First-principles data

crystal	symmetry	functional	result
AgF6LiPd2	R3	r2SCAN	V/N 13 Å³/atom
Pd3Pt2Cu4	C2/m	r2SCAN	nearest-neighbour Pt–Cu distance 2.61 angstrom; nearest-neighbour Pd–Cu distance 2.62 angstrom